Computed values

| formula | space group | system | functional | thermopower at 900 K for a doping level of 1e+18 cm⁻³ [μV/K] | thermopower at 900 K for a doping level of 1e+19 cm⁻³ [μV/K] | thermopower at 900 K for a doping level of 1e+20 cm⁻³ [μV/K] | thermopower at 900 K for a doping level of 1e+21 cm⁻³ [μV/K] |
|---|---|---|---|---|---|---|---|
| half-Heusler SnInLi | No. 216 | conduction electrons | HSE06+SOC | -49 | -54 | -92 | -96 |